Simulation summary

| Formula | Case | Method | Remark | Initial-state gallium 1s core-electron binding energy minus its mean value in the film without defects [eV] | Initial-state Ga 1s core-level shift (CLS) from the same atom's binding energy in the pristine structure [eV] |
|---|---|---|---|---|---|
| amorphous multicomponent oxide with In, Ga and Zn cations in a mole ratio of 1:4:1 | Ga atom (bonded to 4 O; 3.91 Å from the defect) at an O vacancy holding two H (charge +2; as one H on metal and a hydroxyl; the missing O was bonded to 2 Ga and 1 Zn; nearest metals Ga at 1.9 Å, Ga at 2.2 Å, Zn at 2.6 Å, Ga at 3.0 Å and Ga at 3.6 Å) | r²SCAN | not checked against measurements; a learned potential made the glass; without the cell's charged background, about 0.2 eV higher per unit of positive charge; with the core hole its sign may differ | 0.24 | -0.03 |